Computed values

crystal & system & theory & result \\
\hline
stepped Mo(321) with one Mo atom at a depth of 4.0 Å replaced by Ru & - & rev-vdW-DF2 & height of the ruthenium atom over the uppermost atoms of the pristine surface -4.00 Å; deviation of the ruthenium atom from the regular lattice position 0.03 Å; shortest Ru–Mo distance 2.71 Å; Bader effective charge of Ru -0.75 e; maximum relaxation distance of any host atom 0.05 Å \\
Ru in place of one Rh atom 3.7 Å below the Rh(100) surface & - & rev-vdW-DF2 & height of the ruthenium atom over the uppermost atoms of the pristine surface -3.74 Å; deviation of the ruthenium atom from the regular lattice position 0.01 Å; shortest Ru–Rh distance 2.68 Å; Bader effective charge of Ru 0.21 e; maximum relaxation distance of any host atom 0.02 Å \\
single Ru-for-Co substitution 0.9 Å under the mixed Co–Si termination of CoSi(100) & - & rev-vdW-DF2 & height of the ruthenium atom over the uppermost atoms of the pristine surface -0.78 Å; deviation of the ruthenium atom from the regular lattice position 0.08 Å; shortest Ru–Si distance 2.38 Å; shortest Ru–Co distance 2.73 Å; Bader effective charge of Ru -0.88 e; maximum relaxation distance of any host atom 0.10 Å \\
Ru substituting for one Co atom 1.9 Å beneath the (0001) surface of ferromagnetic Co & - & rev-vdW-DF2 & height of the ruthenium atom over the uppermost atoms of the pristine surface -1.91 Å; deviation of the ruthenium atom from the regular lattice position 0.03 Å; shortest Ru–Co distance 2.47 Å; Bader effective charge of Ru -0.19 e; change in the slab's magnetic moment -1.5 μB; maximum relaxation distance of any host atom 0.09 Å \\
one Ru-for-Si substitution 4.4 Å deep in tetragonal MoSi$_2$(112) with Si termination & Ru relaxes off the site & rev-vdW-DF2 & height of the ruthenium atom over the uppermost atoms of the pristine surface -3.25 Å; deviation of the ruthenium atom from the regular lattice position 1.10 Å; shortest Ru–Si distance 2.39 Å; shortest Ru–Mo distance 2.49 Å; Bader effective charge of Ru -0.63 e; maximum relaxation distance of any host atom 0.71 Å \\
Ru in place of one Pd atom 3.9 Å below the Pd(100) surface & - & rev-vdW-DF2 & height of the ruthenium atom over the uppermost atoms of the pristine surface -3.88 Å; deviation of the ruthenium atom from the regular lattice position 0.00 Å; shortest Ru–Pd distance 2.72 Å; Bader effective charge of Ru 0.33 e; maximum relaxation distance of any host atom 0.04 Å \\